DFT results

crystal; space group; case; method; remark; result
tetragonal F₆InMnNa; P4₂nm; -; Boltzmann equation in r²SCAN+U; -; "coherence fraction κC/κL at 300 K (r2SCAN+U, BTE) 15.74 %; r2SCAN+U BTE mode-averaged phonon linewidth normalized by frequency at 300 K 3.96 %"
PdCu3; I4/mmm; (001) surface; r2SCAN meta-GGA; -; surface energy σ 1.74 J/m2
hexagonal NOsW₂; P6̄m2; -; r2SCAN meta-GGA; -; incompressibility 392 GPa
cubic OsRe₃V₄; Im3̄m; -; DFT (PBEsol); -; net magnetization 0.00 Bohr magnetons per atom
rhombohedral Bi₂GeS₄; R3̄m; -; HSE06+D3; -; volume per atom 23.1 A^3/atom
monoclinic Ba₂InSb₃Te; Cm; -; r2SCAN meta-GGA; -; decomposition energy (negative if stable) 128 meV atom⁻¹
monoclinic NdScTe₆; C2/m; -; r²SCAN+rVV10; -; "shear modulus of elasticity 23 GPa; Young's modulus 59 GPa"
monoclinic O₆RuTiY; P2/c; -; HSE06 hybrid DFT; -; net magnetization 0.00 Bohr magnetons per atom
tetragonal O₄PaSm; P4/mmm; -; HSE06 hybrid DFT; 4f levels left out; calculated band gap 3.92 eV
LiPbZrVO6; R3; -; r2SCAN meta-GGA; -; E_form -2.52 eV atom⁻¹
Ti3MnNi12H4; P4/mmm; -; r2SCAN meta-GGA; -; E_form -0.27 eV atom⁻¹
orthorhombic O₈SrTa₃; Cmmm; -; r2SCAN meta-GGA; -; "shear modulus of elasticity 97 GPa; Young's modulus 251 GPa"